According to PBEsol, hexagonal Ti-Ni-Ga compound TiNiGa (P-62m, No. 189) (+1% biaxial strain in the (10-10) plane, other dimensions held) has a calculated VBM–CBM gap of 0.00 eV.
According to PBEsol, orthorhombic KRb3Cl4F4 (Amm2, No. 38) (+5.4% shear strain between [001] and [100]) has a strain energy of 0.885 meV atom⁻¹ and a shear stress τ of 0.224 GPa.
At the PBEsol level, cubic Rb2PdH6 (rubidium palladium hydride) (Fm-3m, No. 225) shows a calculated smallest direct gap of 3.426 eV.
According to HISS, trigonal CsRb3K2As2 (cesium rubidium potassium arsenide) (P3m1, No. 156) has a V/N of 41.7 Å3/atom.
According to HSE06, tetragonal Ti-Rh compound Ti5Rh3 (P4/mmm, No. 123) has a calculated VBM–CBM gap of 0.00 eV.
According to HSE06, LiH (R3m) (-3% biaxial strain in the (0001) plane) has a calculated VBM–CBM gap of 4.19 eV.
According to PBEsol, monoclinic Sc2HfZrN2O4 (C2, No. 5) (remark: without LO-TO splitting) has a top zone-centre optical mode of 828 cm⁻¹.
At the HSE06 level, CoTeI (Pmmn) (+1.6% uniaxial strain along [100]) shows a DOS within ~0.2 eV of EF of 0.200 states/eV per atom.